Computed values

Compound & Space group & Case & Functional & Remark & Result \\
\hline
Hf5Pt3 & I4/mcm & neutral Pt-on-Hf antisite (4-fold site), 32-atom cell & r²SCAN & - & avg. 1NN radial relaxation around the defect (+ outward, − inward) 0.023 angstrom; largest displacement magnitude among host-lattice atoms 0.158 angstrom \\
Mo1 Ta24 W11 & Cm & - & GGA-PBEsol & - & electronic DOS in a window of about ±0.4 eV centered on the Fermi energy 0.911 states/eV per atom \\
O6 Pd1 Pt1 Sr1 & P312 & (11$\bar{2}$0)-oriented surface, 5.2 Å thick film & r2SCAN+rVV10 & - & surface energy 1.4 J m⁻² \\
HgBr$_2$ (mercuric bromide) & P$\bar{3}$m1 & nanosheet, thickness of 2 layers & HSE06+BSE & - & electron–hole binding energy of the lowest direct excitonic state 0.693 eV; energy of the lowest optically active exciton 2.660 eV \\
Mo1 Ru1 V1 W1 & F$\bar{4}$3m & (110)-oriented surface, 6.5 Å thick film & r²SCAN & - & theoretical energy band gap 0.0 eV \\
Si4As3NO2 & P1 & - & HSE & - & average volume per atom 18 Å³ per atom \\
Cr1 Hf2 N3 & I4/mmm & (001)-oriented surface, 19.7 Å thick film & HSE & - & electronic DOS in a window of about ±0.2 eV centered on the Fermi energy 0.179 states/eV per atom; spin polarisation of the electronic states near the Fermi level 1.29 %; maximum site-projected spin moment 3.058 μB \\
Ce2 O1 S3 & Pn$\bar{3}$m & - & r²SCAN & - & m$_e$* 3.10 m_0 \\
Ga1 N6 Sc5 & Pmmm & neutral V$_\text{Sc}$ (site 2 of 3), cell size N$_{atoms}$ = 48 & GGA-PBEsol & doubtful: the moment doesn't fit the electron count, so bands are partly filled on this k-mesh & net μ$_{spin}$ per cell 0.733 μB; maximum site-projected spin moment 0.100 μB \\
Mo3 W4 & C2/m & (110)-oriented surface, 8.6 Å thick film & HSE & doubtful: it includes the strain energy of another functional's geometry & surface energy 3.9 J m⁻² \\
Mo5 Nb2 V5 & C2/m & neutral Mo$_\text{Nb}$, 36-atom host supercell, chemical potentials taken from the elemental phases & AM05 & doubtful: it includes the strain energy of another functional's geometry & E$_{form}$ -0.2 eV \\
Nb3Se2 & - & neutral Se vacancy in a sheet, 45-atom cell & HSEsol & - & work function Φ 4.1 eV \\
Ca1 Hf3 N4 & P6$_3$/mmc & - & HSEsol & - & electronic DOS in a window of about ±0.4 eV centered on the Fermi energy 0.205 states/eV per atom \\
Al2 As6 Ga5 In1 P2 & Fmm2 & - & r²SCAN & - & average volume per atom 23 Å³ per atom \\
Ga5 Mo1 Sc2 & I4mm & (100)-oriented surface, 12.3 Å thick film & HSE & doubtful: it includes the strain energy of another functional's geometry & surface energy 1.4 J m⁻² \\
La4Ti3O12 & R-3 & Bi substituting for Ti (site 2 of 2), 1 in 6 & GGA-PBEsol & - & net μ$_{spin}$ per cell 1 μB; maximum site-projected spin moment 0.179 μB \\